First-principles data

formula & system & functional & remark & lowest-formation-energy charge state with the Fermi level at the valence band edge of 4H-SiC [e] & thermodynamically stable charge state with the Fermi level at the 4H-SiC CBM [e] \\
\hline
interstitial H near the interface of nitrided SiO2 on 4H-SiC(11-20) & 6.8 Å into the 4H-SiC from interface 2, bonded to 1 C at charge +1, bonded to 4 Si at charge -1 & TASK & one site in one model; shallow levels aren't counted & 1 & -1 \\